Simulation summary

We ran r²SCAN+rVV10 on a shorted capacitor of tetragonal (P4mm) PbTiO3 (001) between VN(001) electrodes (16 cation planes thick, ending in TiO2 below and PbO above, rock-salt VN strained to fit the film, abrupt single-domain model, polarized away from the top interface, at the interface that the polarization points away from) (remark: not checked against measurements; the electrode is strained by up to 5.3%) and found that its areal density of O(film)–V(electrode) contacts is 6.6 per nm², its shortest distance from a film oxygen atom to an electrode vanadium atom is 1.71 Å, its average O–V contact length (O in the film, V in the electrode) is 1.71 Å, its areal density of Pb(film)–V(electrode) contacts is 6.6 per nm², its shortest distance from a film lead atom to an electrode vanadium atom is 3.24 Å and its average Pb–V contact length (Pb in the film, V in the electrode) is 3.24 Å.